At the binary-encounter-Bethe (BEB) theory on Hartree-Fock orbitals with an ωB97M-V threshold level, gaseous InMe2(OSiH3) (name: dimethyl(siloxo)indium) (remark: not checked against measurements) shows a Maxwellian electron-impact ionization rate coefficient at Te = 2 eV of 2.9e-16 m³/s, a Maxwellian electron-impact ionization rate coefficient at Te = 3 eV of 2.6e-15 m³/s, a Maxwellian electron-impact ionization rate coefficient at Te = 5 eV of 1.8e-14 m³/s and a Maxwellian electron-impact ionization rate coefficient at Te = 10 eV of 9.9e-14 m³/s.